* Pb3MgSnTe5 [R3m]: PBEsol (remark: without LO-TO splitting) highest-frequency Γ mode without LO–TO splitting 198 cm^-1
* WAgGa2 [P4/mmm]: vdW-DF3-opt1 (remark: doubtful) average Fermi velocity 6.144 10⁵ m/s
* In2Al2PSb3 [R3m]: PBEsol mean density of states in a window of roughly ±0.2 eV centred on E_F 0.052 states/eV per atom, Hill-averaged shear modulus G_H 24.18 GPa, E_VRH 62.75 GPa, c11 84.90 GPa, c12 35.92 GPa, c13 30.45 GPa
* In₂GaP₃ [I4̄m2, no. 119]: HSE06 calculated direct gap E_g,dir 1.629 eV
* BaLaV2O5 [P4/mmm]: MACE-MPA-0 (machine-learned potential) (remark: without LO-TO splitting) highest-frequency Γ mode without LO–TO splitting 392 cm^-1
* B2PAs [P-4m2], at 4 GPa: r2SCAN ε(0) 9.1
* Na2TaBiO6 [R3], +1.6% biaxial strain in the (10-10) plane: LDA calculated bandgap energy 1.17 eV
* In₄GaP₂Sb₃ [R3m, no. 160]: HSE06 V/N 29.9 Å³ per atom
* In2Ga3NAs4 [R3m], +3% biaxial strain in the (0001) plane: r2SCAN a-axis lattice constant 4.095 Å, c 48.15 Å, crystal density 5.362 g cm⁻³, average nearest-neighbor distance 2.363 Å, shortest center-to-vertex distance in the In coordination polyhedron 2.423 Å, distance from In to its farthest first-shell neighbor 2.651 Å
* In₃BP₃Sb [P3m1, no. 156]: PET-OMAD-S (machine-learned potential) (remark: without LO-TO splitting) highest-frequency Γ mode without LO–TO splitting 513 cm^-1
* Be₂LiGaSe₄ [I4̄2m, no. 121]: M06-2X calculated bandgap energy 5.82 eV
* Mg₂HfO₄ [C2/m, no. 12], biaxially strained by -2.25% in the (100) plane, cell otherwise fixed: PBEsol ε(0) 11.7
* YZrP2 [R-3m]: TM V/N 20.0 Å³ per atom
* NbIr₂Cu [I4/mmm, no. 139]: PET-OMat-S (machine-learned potential) V/N 14.8 Å³ per atom
* ordered CGe₀.₅Si₀.₅ [P3m1, no. 156]: PBEsol V/N 11.9 Å³ per atom
* BaZrO₃ [I4/mcm, no. 140], -3% isotropic strain within the (001) plane: PBEsol a-axis lattice constant 5.720 Å, c 8.550 Å, crystal density 6.565 g cm⁻³, average nearest-neighbor distance 2.202 Å, shortest center-to-vertex distance in the Zr coordination polyhedron 2.052 Å, distance from Zr to its farthest first-shell neighbor 2.138 Å; vs observed: unstrained BaZrO3 (Pm-3m): density 6.26 g/cm³ (pycnometry)